{"formula": "gas-phase ion-pair process e⁻ + IrCl(OH) → IrCl⁺ + OH⁻ + e⁻", "xc": "ωB97M-V//ωB97X-D3(BJ)", "remark": "not checked against measurements", "thermochemical threshold energy at 0 K [eV]": 11.09}
{"formula": "the gas-phase ion-pair formation e⁻ + ZnCl(NiPr2) → ZnCl⁻ + NiPr2⁺ (rearranged) + e⁻", "xc": "B2GP-PLYP-D3(BJ)//ωB97X-D3(BJ)", "remark": "not checked against measurements", "thermochemical threshold energy at 0 K [eV]": 6.02}
{"formula": "process InH2Cl(g) + e⁻ → InH2(g) + Cl⁺(g) + 2e⁻", "xc": "ωB97M-V//ωB97X-D3(BJ)", "remark": "not checked against measurements", "thermochemical threshold energy at 0 K [eV]": 17.21}
{"formula": "the gas-phase ion-pair formation e⁻ + SiCl4 → SiCl3⁺ + Cl⁻ + e⁻", "xc": "B2GP-PLYP-D3(BJ)//ωB97X-D3(BJ)", "remark": "not checked against measurements", "thermochemical threshold energy at 0 K [eV]": 8.92}
{"formula": "Br⁻ formation from gaseous SiBrI2 by electron-induced ion-pair dissociation, leaving SiI2⁺", "xc": "ωB97M-V//ωB97X-D3(BJ)", "remark": "not checked against measurements", "thermochemical threshold energy at 0 K [eV]": 7.65}
{"formula": "gas-phase ion-pair formation e⁻ + ZrCl4(OMe2) → ZrCl4⁻ + Me2O⁺ + e⁻", "xc": "r2SCAN-D4//ωB97X-D3(BJ)", "remark": "not checked against measurements", "thermochemical threshold energy at 0 K [eV]": 8.64}
{"formula": "reaction VOF3(g) + e⁻ → VF3⁺(g) + O(g) + 2e⁻", "xc": "ωB97M-V//ωB97X-D3(BJ)", "remark": "not checked against measurements; unsure, as CCSD(T) disagrees", "thermochemical threshold energy at 0 K [eV]": 15.39}
{"formula": "gas-phase dissociative ionization e⁻ + Mo(EtCp)2H2 → Mo(EtCp)H2 + EtCp⁺ + 2 e⁻", "xc": "ωB97M-V//ωB97X-D3(BJ)", "remark": "not checked against measurements; a ground state's spin is unsure", "thermochemical threshold energy at 0 K [eV]": 12.83}
{"formula": "gas-phase ion-pair formation e⁻ + Ga(C5Me5)Me2 → GaMe2⁺ + C5Me5⁻ + e⁻", "xc": "ωB97M-V//ωB97X-D3(BJ)", "remark": "not checked against measurements", "thermochemical threshold energy at 0 K [eV]": 7.30}
{"formula": "dissociative electron attachment to gas-phase TiCl4(PH3) producing TiCl4⁻ and PH3", "xc": "B2GP-PLYP-D3(BJ)//ωB97X-D3(BJ)", "remark": "not checked against measurements", "thermochemical threshold energy at 0 K [eV]": -2.39}
{"formula": "gas-phase dissociative ionization e⁻ + i-C3F7OCH3 → i-C3F7⁺ + OCH3 + 2 e⁻", "case": "parent molecule: heptafluoroisopropyl methyl ether", "xc": "PBE0-D3(BJ)//ωB97X-D3(BJ)", "thermochemical threshold energy at 0 K [eV]": 13.67}
{"formula": "the gas-phase ion-pair formation e⁻ + S2Cl2 → SCl⁺ + SCl⁻ + e⁻", "case": "parent molecule: disulfur dichloride", "xc": "B2GP-PLYP-D3(BJ)//ωB97X-D3(BJ)", "remark": "not checked against measurements", "thermochemical threshold energy at 0 K [eV]": 9.69}
{"formula": "ClO3⁻ formation by electron attachment to gas-phase ClO3F with loss of a neutral fluorine atom", "xc": "r2SCAN-D4//ωB97X-D3(BJ)", "remark": "not checked against measurements", "thermochemical threshold energy at 0 K [eV]": -1.05}
{"formula": "gas-phase EI fragmentation pathway W(NH2)3 + e⁻ → [W(NH2)2]⁺ + NH2 + 2e⁻", "xc": "PBE0-D3(BJ)//ωB97X-D3(BJ)", "remark": "not checked against measurements", "thermochemical threshold energy at 0 K [eV]": 10.56}
{"formula": "the gas-phase dissociative ionization e⁻ + InMe2(OCH2CF3) → InMe(OCH2CF3)⁺ + CH3 + 2 e⁻", "xc": "ωB97M-V//ωB97X-D3(BJ)", "remark": "not checked against measurements", "thermochemical threshold energy at 0 K [eV]": 9.29}
{"formula": "reaction PO2F(g) + e⁻ → PO2⁺(g) + F(g) + 2e⁻", "xc": "B2GP-PLYP-D3(BJ)//ωB97X-D3(BJ)", "remark": "not checked against measurements", "thermochemical threshold energy at 0 K [eV]": 15.77}
{"formula": "dissociative ionization of gaseous GaCl(OH) by electron impact to give GaCl + OH⁺ + 2 e⁻", "xc": "r2SCAN-D4//ωB97X-D3(BJ)", "remark": "not checked against measurements", "thermochemical threshold energy at 0 K [eV]": 15.18}
{"formula": "gas-phase dissociative ionization e⁻ + tBuI → CH3CICH3 + CH3⁺ + 2 e⁻", "case": "parent molecule: tert-butyl iodide", "xc": "B2GP-PLYP-D3(BJ)//ωB97X-D3(BJ)", "remark": "this method's mean absolute error is over its lab check's limit", "thermochemical threshold energy at 0 K [eV]": 13.38}
{"formula": "the gas-phase ion-pair formation e⁻ + IrO2Cl → IrOCl⁺ + O⁻ + e⁻", "xc": "PBE0-D3(BJ)//ωB97X-D3(BJ)", "remark": "not checked against measurements", "thermochemical threshold energy at 0 K [eV]": 13.37}
{"formula": "the gas-phase dissociative ionization e⁻ + RuF2 → RuF + F⁺ + 2 e⁻", "xc": "PBE0-D3(BJ)//ωB97X-D3(BJ)", "remark": "not checked against measurements", "thermochemical threshold energy at 0 K [eV]": 22.58}
{"formula": "O⁻ formation from gaseous MoO2(NH2) by electron-induced ion-pair dissociation, leaving MoO(NH2)⁺", "xc": "B2GP-PLYP-D3(BJ)//ωB97X-D3(BJ)", "remark": "not checked against measurements", "thermochemical threshold energy at 0 K [eV]": 12.95}
{"formula": "MoCl4⁻ formation by electron attachment to gas-phase MoCl5 with loss of a neutral chlorine atom", "xc": "r2SCAN-D4//ωB97X-D3(BJ)", "remark": "not checked against measurements", "thermochemical threshold energy at 0 K [eV]": -0.43}
{"formula": "gas-phase ion-pair formation e⁻ + GaH2(OiPr) → GaH(OiPr)⁺ + H⁻ + e⁻", "xc": "CCSD(T)//ωB97X-D3(BJ)", "remark": "not checked against measurements", "thermochemical threshold energy at 0 K [eV]": 9.49}
{"formula": "the gas-phase dissociative ionization e⁻ + MoMe(CO) → MoMe + CO⁺ + 2 e⁻", "xc": "ωB97M-V//ωB97X-D3(BJ)", "remark": "not checked against measurements", "thermochemical threshold energy at 0 K [eV]": 15.13}
{"formula": "formation of NbCl5⁻ and neutral NbCl5 by DEA to gaseous [NbCl5]2", "xc": "PBE0-D3(BJ)//ωB97X-D3(BJ)", "remark": "not checked against measurements", "thermochemical threshold energy at 0 K [eV]": -2.58}
{"formula": "gas-phase dissociative ionization e⁻ + MgCl(NMe2) → Mg(NMe2)⁺ + Cl + 2 e⁻", "xc": "r2SCAN-D4//ωB97X-D3(BJ)", "remark": "not checked against measurements; a ground state's spin is unsure", "thermochemical threshold energy at 0 K [eV]": 11.47}
{"formula": "gas-phase DI process e⁻ + Mg(OAc) → Mg + OAc⁺ + 2e⁻ accompanied by isomerization of the fragment ion", "xc": "r2SCAN-D4//ωB97X-D3(BJ)", "remark": "not checked against measurements", "thermochemical threshold energy at 0 K [eV]": 11.59}
{"formula": "the gas-phase dissociative electron attachment e⁻ + tBuNH2 → (CH3)2CNH2 + CH3⁻", "case": "parent molecule: tert-butylamine", "xc": "CCSD(T)//ωB97X-D3(BJ)", "remark": "not checked against measurements", "thermochemical threshold energy at 0 K [eV]": 3.44}
{"formula": "gas-phase ion-pair formation e⁻ + IrCp(CO)(PH3) → IrCp(CO)⁻ + PH3⁺ + e⁻", "xc": "PBE0-D3(BJ)//ωB97X-D3(BJ)", "remark": "not checked against measurements", "thermochemical threshold energy at 0 K [eV]": 10.71}
{"formula": "gas-phase dissociative electron attachment e⁻ + GaCl2(NEtMe) → GaCl2 + NEtMe⁻", "xc": "r2SCAN-D4//ωB97X-D3(BJ)", "remark": "not checked against measurements", "thermochemical threshold energy at 0 K [eV]": 2.37}
{"formula": "gas-phase dissociative ionization e⁻ + Hnacnac → nacnac + H⁺ + 2 e⁻", "case": "parent molecule: N,N'-dimethyl-2,4-pentanediimine (enamine), nacnac: the neutral radical of the N,N'-dimethyl-2,4-pentanediiminato ligand", "xc": "ωB97M-V//ωB97X-D3(BJ)", "thermochemical threshold energy at 0 K [eV]": 17.32}
{"formula": "the gas-phase dissociative electron attachment e⁻ + TiCl(NH3) → TiCl⁻ + NH3", "xc": "r2SCAN-D4//ωB97X-D3(BJ)", "remark": "not checked against measurements; a ground state's spin is unsure", "thermochemical threshold energy at 0 K [eV]": 0.25}